hexagonal-diamond Ge in P63/mmc, Au substituting for Ge, 1 in 48
functional: DFT-r2SCAN
substitution energy: 1.2 eV